Simulation summary

[Ga(C10H13N2O8)(H2O)] species in an aqueous medium, octahedral, singlet, ligand bound by 2 amine N and 3 carboxyl O, protonated at carboxyl O; ligand, in any protonation state: ethylenediaminetetraacetate; B3LYP-D4/C-PCM with 12 explicit outer waters; mean bond length from Ga to the ligand's carboxyl O 1.976 Å; mean bond length from Ga to the ligand's amine N 2.160 Å; mean bond length from Ga to water 1.948 Å; number of hydrogen bonds donated to the outer waters 2; number of hydrogen bonds accepted from the outer waters 7